Computed values

formula, system, theory, remark, result
ZnO (P63mc) with Mn on 6.25% of the Zn sites (2.6×10²¹ cm⁻³), "periodic array of neutral dopants, at the undoped r2SCAN lattice, site symmetry 3m", r2SCAN meta-GGA, not checked against measurements, ⟨d_NN⟩ around Mn 2.026 angstrom; smallest first-neighbour distance around manganese 2.022 angstrom; maximum nearest-neighbour distance of Mn 2.040 angstrom; off-centre displacement of manganese 0.01 angstrom; spin magnetic moment per dopant atom 5 μB; mean bond distance between the atom to be replaced and its first neighbours in the perfect host crystal 1.973 angstrom
"Mn-substituted SiGe (F-43m, 3.12% Mn occupancy on the Si site, 7.3×10²⁰ cm⁻³)", "neutral dopants periodically arranged in the ordered alloy, cell fixed to the undoped r2SCAN one, site point group -43m", r2SCAN meta-GGA, not checked against measurements, ⟨d_NN⟩ around Mn 2.451 angstrom; off-centre displacement of manganese 0.00 angstrom; spin magnetic moment per dopant atom 3.01 μB; mean bond distance between the atom to be replaced and its first neighbours in the perfect host crystal 2.402 angstrom